DFT results

formula	case	method	remark	number of free carriers per dopant in the host's bands
R3m-phase InGaZnO4 doped on the Ga site at Pb/(Pb + Ga) = 11.1 at.% (1.4×10²¹ Pb atoms/cm³)	crystal with Ga and Zn in separate layers, periodic array of neutral dopants, at the undoped r2SCAN lattice, no spin-orbit coupling	TASK on r2SCAN geometries	not checked against measurements; one dopant per cell can't show mixed charge states	0.00
InAs (space group F-43m) doped with 2.8×10²⁰ cm⁻³ Ga occupying 1.56% of the In sublattice	periodic array of neutral dopants, at the undoped r2SCAN+rVV10 lattice, no spin-orbit coupling	r²SCAN	not checked against measurements	0.00
4H-SiC:S (P63mc, 1.56% of C sites, [S] = 7.6×10²⁰ cm⁻³)	periodic array of neutral dopants, site beside 4 Si (hexagonal), at the undoped r2SCAN lattice, site symmetry m, no spin-orbit coupling	LAK on r2SCAN geometries	not checked against measurements; another form is close in energy, and other methods may prefer it; one dopant per cell can't show mixed charge states	0.00
S-substituted ZnO (P63mc, O-site dopant fraction 1.39%, dopant density 5.9×10²⁰ cm⁻³)	periodic array of neutral dopants, at the undoped r2SCAN lattice, no spin-orbit coupling	r²SCAN	not checked against measurements	0.00